{"compound": "Pb2BaF6", "space_group": "#164", "method": "r²SCAN+U", "bulk modulus B_0 [GPa]": 71}